Computed values

1. first intermediate in the aqueous cleavage of the Si-Si bond of SiH2(OH)-SiH3 (a cluster model of silicon) by HF, 3 further explicit waters, etchant at 1 mol/L, associative path; at this point: adduct: B3LYP-D4/C-PCM Si-Si distance (bond to the leaving group) 2.361 Å, Si-F distance (new bond) 1.888 Å, angle between the new bond and the bond to the leaving group 85 degrees
2. first intermediate in the aqueous cleavage of the Si-Si bond of Si(OH)3-SiH3 (a cluster model of silicon) by NH2O⁻, 3 further explicit waters, etchant at 1 mol/L, associative path; at this point: adduct: B3LYP-D4/C-PCM Si-Si distance (bond to the leaving group) 2.366 Å
3. the first intermediate in the aqueous cleavage of the Si-Si bond of Si(SiH3)2(OH)-SiH3 (a cluster model of silicon) by HF2⁻, 1 further explicit water, etchant at 1 mol/L, associative path; at this point: adduct: B3LYP-D4/C-PCM Si-Si distance (bond to the leaving group) 2.348 Å, Si-F distance (new bond) 1.911 Å, angle between the new bond and the bond to the leaving group 85 degrees
4. gaseous Si(SiH3)F2⁻, singlet, anion of: difluoro(silyl)silicon: ωB97X-D3(BJ) Si-Si distance 2.448 Å, Si-F distance (center to ligand) 1.682 Å, F-Si-F angle (at the central atom) 98 degrees, F-Si-Si angle (at the central atom) 96 degrees
5. the second transition state in the aqueous cleavage of the Si-Si bond of Si(OH)F2-SiH3 (a cluster model of silicon) by water, 3 further explicit waters, in pure water, associative path; at this point: Si-Si breaks and 3 H transfers: B3LYP-D4/C-PCM Si-Si distance (bond to the leaving group) 3.273 Å, magnitude of the imaginary frequency 166 cm-1
6. the second transition state in the aqueous cleavage of the Si-Si bond of SiH2(OH)-SiH2OH (a cluster model of silicon) by HF, 3 further explicit waters, etchant at 1 mol/L, associative path; at this point: Si-Si breaks: B3LYP-D4/C-PCM Si-Si distance (bond to the leaving group) 3.412 Å, magnitude of the imaginary frequency 72 cm-1
7. third transition state in the aqueous cleavage of the Si-Si bond of SiH2(OH)-SiH2PH2 (a cluster model of phosphorus-doped silicon) by F⁻, 3 further explicit waters, etchant at 1 mol/L, associative path; at this point: H transfer: B3LYP-D4/C-PCM Si-Si distance (bond to the leaving group) 4.085 Å, magnitude of the imaginary frequency 786 cm-1
8. the gas-phase silylation SiH(CH3)3 + Si2H6 → CH3SiH(CH3)SiH3 + SiH3CH3: ωB97X-D3(BJ) Si-Si distance (new bond in the first product) 2.33 Å, Si-Si Mayer bond order (new bond in the first product) 0.94, Hirshfeld charge on the Si at the reaction site in the first product 0.26 e, Si-C distance (new bond in the second product) 1.87 Å, Si-C Mayer bond order (new bond in the second product) 1.10, Hirshfeld charge on the Si in the second product 0.31 e
9. first transition state in the aqueous cleavage of the Si-Si bond of Si(SiH3)F2-SiH3 (a cluster model of silicon) by water (helped by NH3), 3 further explicit waters, etchant at 1 mol/L, associative path; at this point: Si-O forms and 2 H transfers: B3LYP-D4/C-PCM Si-Si distance (bond to the leaving group) 2.354 Å, magnitude of the imaginary frequency 593 cm-1, Si-O distance (forming bond) 1.972 Å, angle between the forming bond and the bond to the leaving group 88 degrees
10. intermediate in the aqueous oxidation of the Si-Si bond of Si(OH)-Si across the dimer of a nine-atom cage cut from Si(100) and capped with H (a cluster model of silicon) by HO2⁻, 3 further explicit waters, etchant at 1 mol/L, multistep oxidation; at this point: adduct: B3LYP-D4/C-PCM Si-Si distance (bond to the leaving group) 2.391 Å
11. second transition state in the aqueous oxidation of the Si-Si bond of Si(SiH3)F2-SiH3 (a cluster model of silicon) by peracetic acid with HF, 3 further explicit waters, etchant at 1 mol/L, its parts already together, multistep oxidation; at this point: Si-O forms, Si-Si breaks, O-O breaks and H transfer: B3LYP-D4/C-PCM Si-Si distance (bond to the leaving group) 2.416 Å, magnitude of the imaginary frequency 402 cm-1
12. Cu (copper) (space group #225), substitutional Si-Si pair on Cu sites, periodic simulation cell of 108 sites: r2SCAN meta-GGA Si-Si distance (in the most stable configuration found) 5.08 Å